Crystal; System; Method; Remark; Reactant adsorption energy before reaction (negative means binding) [eV]; Reaction energy from the separated reactants to the product [eV]
(2×1)-reconstructed Si(100) carrying one F on every dimer atom; "etch step (*Ge)2SiF2 + HF(g) → (*Ge)SiF3 + *GeH (HF breaking the Si-Ge back bond; once the site has reacted with 1 F2; Ge in place of three of the site's Si neighbours), 1.18 nm² cell"; rev-vdW-DF2//r2SCAN+rVV10; not checked against measurements; -0.27; -0.94